crystal & space group & case & functional & remark & specific surface energy [J/m2] \\
\hline
BaMgAu & P4/nmm & (101) surface, 4.0 Å film & r2SCAN+SOC & - & 0.66 \\
(11$\bar{2}$0) ZrAuCu surface & #187 & t$_{film}$ = 6.7 Å & r²SCAN & - & 1.92 \\
(100) Pd$_6$CuZn$_2$ surface & #69 & t$_{film}$ = 6.0 Å & r²SCAN & - & 1.63 \\
(100) Lu$_2$TlF$_7$ surface & #65 & t$_{film}$ = 6.9 Å & PET-MAD-S 1.6 (machine-learned potential) & - & 0.45 \\
Au2ZnAt4 & I-42m & (101) surface, 17.1 Å film & r²SCAN & doubtful: it includes the strain energy of another functional's geometry & 0.06 \\
Co2Pt & I41/amd & (001) surface, 21.9 Å film & MEAM (force field) & - & 2.47 \\
(100) CoPtNi$_2$ surface & #139 & t$_{film}$ = 9.0 Å & HSE & doubtful: it includes the strain energy of another functional's geometry & 1.62 \\
(100) Pr$_2$Fe$_2$O$_3$Se$_2$ surface & #139 & t$_{film}$ = 3.9 Å & PBEsol+SOC & - & 0.70 \\